Computed values

r2SCAN+D3(BJ) predicts that PdPtSn2S8 (P-1) has an average nearest-neighbor distance around Pt (CN = 6) of 2.393 Å.
DFT (r2SCAN) gives NiPtAs4 (P21/c) an average nearest-neighbor distance around Pt (CN = 6) of 2.498 Å and an average nearest-neighbor distance around Ni (CN = 6) of 2.410 Å.